ordered VPtS₁.₅Se₂.₅ (No. 8), P(S) center (site 2 of 3), substitution level 1/6; r2SCAN+D3(BJ); net spin moment of the cell: 3.013 μB; largest spin moment on one atom: 1.170 μB
Zn₆S₅Se (No. 8), neutral Hᵢ center, 36-site supercell; r2SCAN+D3(BJ)-ATM; net spin moment of the cell: 1 μB; largest spin moment on one atom: 0.154 μB